Sr2Cu3O5 in Immm, -0.75% isotropic strain within the (001) plane / DFT (r2SCAN) (remark: doubtful) / E_strained − E_unstrained: 1.184 meV atom⁻¹
FeCo3Ni4 in Immm / DFT (r2SCAN) / d_max from Co to its first coordination shell: 2.518 Å